Simulation summary

With DFT-PBEsol, we obtain for Nb on W's site next to interstitial H in 2H-WS2 in P63/mmc (2H polytype, at the measured lattice, charge 0, C2v symmetry, local vibrational mode: the 2nd highest of 5) a harmonic vibrational wavenumber of 1582 cm-1. With RPBE, we obtain for the C_Ge-Si_Ge complex in Ge-I (at the measured lattice, charge 0, C3v symmetry, local vibrational mode: the 2nd highest of 4, 2-fold degenerate) an ω_harm (64-site cell, 1 k-point) of 510 cm-1. Calculations on the band of the O-H stretch of hydrogen-bonded OH bonded to two Hf (the lower in wavenumber of 2 such; one mode per cell) at the reacting site after the step O-H* + MoF6 → O-MoF5* + HF on hydroxylated (1̄11) surface of monoclinic HfO₂ with 2.3 terminal OH/nm² and 2.3 bridging OH/nm² (1.3 nm² cell) with rev-vdW-DF2 (remark: such values missed their lab check in r2SCAN+rVV10; other bonds also changed, which the equation doesn't show; the product may have lower forms) yield an ω_harm of 3005 cm-1. Calculations on the band of the Si-H stretch of SiH3 bonded to O (the highest in wavenumber of 3 such; one mode per cell) at the reacting site before the step O-SiH3* + H2O → O-SiH2(OH)* + H2 (earlier: SiH3(NiPr2) binds at O-H and loses NiPr2 as HNiPr2) on amorphous InGaZnO₄ with 6.9 OH/nm² (1.2 nm² cell) with DFT-PBEsol (remark: such values missed their lab check in r2SCAN+rVV10; one small patch, and a learned potential made the glass) yield an ω_harm of 2156 cm-1. With DFT-PBEsol, we obtain for the band of the Si-O stretch of O bonded to Hf and Si (mixed with the O-C stretch of CH2 bonded to C and O; one mode per cell) at the reacting site after the step O-H* + Hf(OEt)4 → O-Hf(OEt)3* + EtOH on α-cristobalite SiO2(101) with 4.9 single silanols per nm² (1.6 nm² cell) (remark: such values missed their lab check in r2SCAN+rVV10; the product may have lower forms) an ω_harm of 1038 cm-1. Calculations on a loss peak (mostly the Ge-H stretch of GeH bonded to three Si) in the infrared difference spectrum (after less before, reacting groups only, field normal to the surface, 20 cm-1 line width) of the step Cl* + H* → HCl(g) (at an adatom and the nearest rest atom (Si-Cl and Ge-H)) on otherwise clean Si(111)-2×2 with adatoms (1.5 nm² cell) with r2SCAN+rVV10 (remark: the product may have lower forms) yield an ω_harm of 2072 cm-1. Calculations on the band of the N-H stretch of hydrogen-bonded NH bonded to two Si (2 modes per cell) on amorphous Si3N4 with 4.3 F and 4.3 NH per nm² (1.2 nm² cell) with r2SCAN+rVV10 (remark: such values missed their lab check in r2SCAN+rVV10; one small patch, and a learned potential made the glass) yield an intensity-weighted mean harmonic frequency of 3521 cm-1 and a harmonic freq. (deuterated, H → D) of 2574 cm-1. Calculations on the band of the symmetric Si-C stretch of CH3 bonded to Si (mixed with the Si-C stretch of CH3 bonded to Mg and Si; one mode per cell) at the reacting site after the step SiMe3(NMe2) → SiMe3* + NMe2* on clean MgO(100) slab (1.4 nm² cell) with rev-vdW-DF2 (remark: such values missed their lab check in r2SCAN+rVV10; the product may have lower forms) yield an ω_harm of 619 cm-1. With RPBE at r2SCAN's lattice, we obtain for the Mg_Ga-O_As complex in zinc blende GaAs (charge 0, Cs symmetry, local vibrational mode: the 3rd highest of 4, shared by the defect's Mg and O) an ω_harm (64-site cell, 1 k-point) of 323 cm-1. With DFT-r2SCAN, we obtain for the B_Ga-Sc_Ga complex in wurtzite GaN in P6₃mc, no. 186 (charge 0, Cs symmetry, local vibrational mode: the 6th highest of 6, mainly a stretch of N-B, in a phonon gap) (remark: its lab check passed, but had no case like this) a harmonic vibrational wavenumber of 443 cm-1 and a harmonic vibrational frequency with the defect's ¹¹B replaced by ¹⁰B of 453 cm-1. With r2SCAN+rVV10, we obtain for a gain peak (mostly the bend of CH bonded to two C and Ru; the highest in wavenumber of 3 such) in the infrared difference spectrum (after less before, reacting groups only, field normal to the surface, 20 cm-1 line width) of the step RuCp2 → C10H9Ru* + H* (RuCp2 dissociates at a C-H bond of a ring) on (2×2)-O/Ir(111), 0.25 ML in fcc hollow sites (1.0 nm² cell) (remark: such values missed their lab check in r2SCAN+rVV10; the product may have lower forms) an ω_harm of 1426 cm-1. Calculations on N on O's site next to a vacancy of Zn in wurtzite ZnO in P63mc (charge -2, Cs symmetry, local vibrational mode: the 3rd highest of 3, in a phonon gap) with DFT-r2SCAN (remark: its lab check passed, but had no case like this) yield a harmonic vibrational wavenumber of 316 cm-1 and a harmonic vibrational frequency with the defect's ¹⁴N replaced by ¹⁵N of 312 cm-1. With DFT-r2SCAN, we obtain for Se on S's site next to interstitial H in 2H-MoS2 in P63/mmc (2H polytype, at the measured lattice, charge +1, C3v symmetry, local vibrational mode: the 2nd highest of 2, a bend or wag of H across its bond to S, 2-fold degenerate) a harmonic vibrational wavenumber of 530 cm-1 and a harmonic vibrational frequency ω calculated with the smaller number of displacements used for comparing DFT functionals of 535 cm-1. Calculations on the band of the Zr-O stretch of O bonded to Mo and Zr (mixed with the Mo-O stretch of O bonded to Mo and three Zr; Mo-Cl stretch of Cl bonded to Mo; one mode per cell) at the reacting site after the step MoO2Cl2 → MoO2Cl* + Cl* on ZrO₂(1̄11) (monoclinic, clean surface) (1.3 nm² cell) with rev-vdW-DF2 (remark: such values missed their lab check in r2SCAN+rVV10; the product may have lower forms) yield an ω_harm of 465 cm-1. With PBEsol at r2SCAN's lattice, we obtain for the Hf_Al-Oᵢ complex in alpha-Al₂O₃ in R3̄c, no. 167 (charge -1, C1 symmetry, local vibrational mode: the 2nd highest of 3, mostly of atoms other than the defect's O) (remark: its lab check passed, but had no case like this) an ω_harm (80-site cell, 1 k-point) of 930 cm-1. Calculations on the band of the C-C stretch of CH3 bonded to C (mixed with the rock of CH3 bonded to C; the higher in wavenumber of 2 such; 2 modes per cell) at the reacting site after the step AsH2C(CH3)3(g) → AsHC(CH3)3* + H* (at two bonded surface atoms (bare Al and bare As)) on clean AlAs(110) surface (1.4 nm² cell) with r2SCAN+rVV10 (remark: the product may have lower forms) yield an intensity-weighted mean harmonic frequency of 1231 cm-1.